Calculated properties

Compound; Space group; Case; Functional; Remark; Result
HfPd₂Ag₃; P4/nmm; -; r2SCAN; -; ΔEf -0.39 eV atom⁻¹
Cd₃Se₄; C222; -; r2SCAN+rVV10; -; "volumetric mass density 5.90 g cm⁻³; energy above the convex hull of competing phases 139 meV atom⁻¹; crystal binding energy relative to isolated atoms 2.60 eV atom⁻¹; density of states at the Fermi level 0.02 per eV per atom"
Ba4Bi3HgO12; R-3; -; r2SCAN+rVV10; -; volume 15.9 Å³/atom
Ca₂Nb₂O₇; Cc; -; r2SCAN; -; "shear modulus μ 74 GPa; Young's modulus of elasticity 190 GPa"
Mg₁₅Ti₂O₁₄NF₄; P3̄m1; -; r2SCAN, from the optical spectrum; -; Drude plasma energy ħω_p 2.02 eV
Sc₂B₂O(011̄5) surface; R3̄m; -; r2SCAN; -; surface formation energy 1.81 J/m²
GdMgRuB6; Pbam; -; r2SCAN; -; "volumetric mass density 6.42 g cm⁻³; energy above the convex hull of competing phases -72 meV atom⁻¹; crystal binding energy relative to isolated atoms 6.03 eV atom⁻¹"
Cs₄Rb₂Ti₂O₇(101) surface; P2₁/c; -; r2SCAN; -; surface formation energy 0.23 J/m²
ZnGaAlGeAs4; I-4; -; r2SCAN; -; volume 22.7 Å³/atom
CdIn₄Al₂As₄Se₄; I4̄m2; -; r2SCAN+rVV10; -; "volumetric mass density 5.02 g cm⁻³; energy above the convex hull of competing phases 79 meV atom⁻¹; crystal binding energy relative to isolated atoms 3.39 eV atom⁻¹"
PbGeTe₂(112̄0) surface; R3m; -; r2SCAN+rVV10; -; surface formation energy 0.42 J/m²
Rh₅Si₃(100) surface; Pbam; -; r2SCAN; -; surface formation energy 1.98 J/m²
P₄S₆; P2₁/c; -; r2SCAN+rVV10; -; "r2SCAN phonon thermal conductivity in the a direction at 300 K from Boltzmann transport theory 0.61 W/(m·K); lattice thermal cond. κ_latt ∥ b (T = 300 K, r2SCAN, Boltzmann eq.) 0.48 W/(m·K); c-axis lattice thermal conductivity at 300 K from the Boltzmann transport equation with r2SCAN 0.63 W/(m·K); mean free path above which phonons carry half of the heat at 300 K (Boltzmann transport, r²SCAN) 11.5 nm; mean κ_lat at 300 K with no phonon–isotope scattering (r2SCAN phonon BTE) 0.57 W/(m·K); proportion of heat-carrying phonon scattering due to four-phonon interactions in an r2SCAN BTE calculation at 300 K 13.0 %"
CoSbSe; Pca2₁; -; HSE06; -; calculated min. direct gap 1.28 eV
ScMo₂B₄P; P6̄m2; -; r2SCAN; -; ΔEf -0.68 eV atom⁻¹
Co₂Fe₅S₈; P4̄2m; -; r2SCAN; -; magnetic moment 0.27 μ_B/atom
IrGe2; Cmce; -; r2SCAN+rVV10; -; bulk elastic modulus 174 GPa
Ba2HgTe3; Pnma; -; r2SCAN; -; ΔEf -1.47 eV atom⁻¹
Ra₃La(BO₃)₃; R3̄; -; HSE06; -; calculated energy band gap 5.68 eV
Ag₉Si₂O₈(NO₃); P1; -; r2SCAN+rVV10; -; calculated energy band gap 0.60 eV
Ni12Be7; R-3; -; r2SCAN; -; ΔEf -0.19 eV atom⁻¹
Na5SrNbP4; Cmc21; temperature: 300; Boltzmann equation in r2SCAN; -; "isotropic average of the lattice thermal conductivity tensor at 300 K (Boltzmann transport, r2SCAN meta-GGA) 1.34 W/(m·K); worst-direction phonon thermal conductivity kph at 300 K (Boltzmann transport, r2SCAN) 1.11 W/(m·K); max-to-min anisotropy ratio of the phonon thermal conductivity at 300 K from r²SCAN BTE calculations 1.39; average phonon linewidth-to-frequency ratio at 300 K from the Boltzmann transport equation with r2SCAN 2.90 %; off-diagonal share of the lattice thermal conductivity at 300 K from r2SCAN Boltzmann transport 17.04 %"
Cs₂TiSnMo₂O₈(AsO₄)₂; P1̄; -; r2SCAN; -; ΔEf -2.05 eV atom⁻¹
Sm₆OsO₁₂; R3̄; -; r2SCAN; -; ΔEf -3.23 eV atom⁻¹
Ni2FeS3; P63/mcm; -; r2SCAN; -; "largest atom-resolved magnetic moment 3.22 Bohr magnetons; saturation magnetisation μ_0M_s 0.00 T"
Na4Au2O; P4/nmm; (201) surface; r2SCAN; -; surface formation energy 0.40 J/m²
Gd₃PS₃; Pm3̄m; -; HSE06; -; calculated min. direct gap 1.08 eV
WMoO4; I41md; temperature: 300; r2SCAN+U; without scattering by spins; "lattice thermal conductivity along the most conductive direction at 300 K (BTE, r2SCAN+U) 29.89 W/(m·K); directionally averaged isotopically pure lattice thermal conductivity κ_lat at 300 K from the Boltzmann transport equation with r²SCAN+U 27.56 W/(m·K); κph,a (300 K, r2SCAN+U BTE) 25.42 W/(m·K); r2SCAN+U phonon thermal conductivity in the b direction at 300 K from the Boltzmann transport equation 25.42 W/(m·K); c-axis lattice thermal conductivity at 300 K from the Boltzmann transport equation with r2SCAN+U 29.89 W/(m·K)"
Ag2Ge2Sb2Se5S; P21; (20-1) surface; r2SCAN; -; surface formation energy 0.24 J/m²
Li₅V₂Fe₄C₂F₅; P4/nmm; -; a learned potential, Reuss's bound at 300 K, on a structure that the potential relaxed and DFT didn't; -; Reuss bulk modulus at 300 K from a machine-learning interatomic potential 111.3 GPa
WO₃; I4₁md; -; r2SCAN+U; without LO-TO splitting; highest Γ-point phonon frequency 1004 cm-1
NaCa₃Gd₄Ti₃Ta₄NbO₂₈; P1; -; r2SCAN; -; volume 12.3 Å³/atom